Simulation summary

According to PBEsol, tetragonal Ru4NbTaTi2 [P4/mmm] has a ρ(300 K) of 50 micro-ohm cm.